Simulation summary

formula  case  theory  remark  initial-state indium 1s core-electron binding energy minus its mean value in the film without defects [eV]  change in the atom's initial-state In 1s binding energy on introducing the defect [eV]
amorphous In-Zn oxide (In:Zn = 1:5)  In atom (bonded to 5 O; 2.84 Å from the defect) at interstitial H (charge -1; as H on metal; nearest metals Zn at 1.6 Å, Zn at 1.7 Å, Zn at 2.7 Å, Zn at 2.8 Å and In at 2.8 Å)  r²SCAN  not checked against measurements; a learned potential made the glass; usually not the lowest form at this charge; without the cell's charged background, about 0.2 eV higher per unit of positive charge; with the core hole its sign may differ  0.27  -0.10